When ordered GeSe0.4Te0.6 [R-3m] (P = 2 GPa) is calculated with HSE06, the calculated minimum direct band gap is 0.397 eV. When ordered ZnS0.5Se0.5 [R3m] ([0001] axis strained uniaxially by -1.2%) is calculated with r2SCAN, the calculated minimum direct band gap is 2.149 eV. When ordered ZnS0.2Se0.6Te0.2 [Imm2] (biaxially strained by -0.8% in the (001) plane) is calculated with RPBE, the calculated minimum direct band gap is 0.958 eV. We ran PBE0@PBE on zincblende gallium(III) arsenide [F-43m] (shear strain of +2.25% between the [110] and [001] directions) and found that its calculated minimum direct band gap is 1.683 eV. When unstrained GaAs (F-43m) is measured, the band gap is 1.42 eV (300 K, bulk). We ran PBE0@PBE on ordered GeS0.75Se1.25 [C2] (biaxially strained by +2% in the (001) plane) and found that its calculated minimum direct band gap is 3.450 eV. When ordered Cd0.5Mg0.5Se [P3m1] is calculated with rSCAN, the calculated minimum direct band gap is 1.767 eV. We ran r2SCAN0 on Pb3ZrTi2O9 [P4mm] and found that its calculated minimum direct band gap is 4.974 eV. When MgCdZnO3 [Cm] (shear strain of +4.5% between the [010] and [001] directions) is calculated with HSE03, the calculated minimum direct band gap is 2.177 eV. We ran HSE06+D3(BJ) on SnZnO2 [Pm] (P = 4 GPa) (remark: doubtful: the step to a band edge, which was taken from another method's bands, may not hold here) and found that its calculated minimum direct band gap is 0.856 eV. When TiSiO4 (titanium orthosilicate) [Cmmm] is calculated with revPBE, the calculated minimum direct band gap is 1.178 eV. We ran HSE06 on ScGaN2 [P3m1] and found that its calculated minimum direct band gap is 3.298 eV. We ran HSE06 on SiGe3 [P3m1] and found that its calculated minimum direct band gap is 0.712 eV.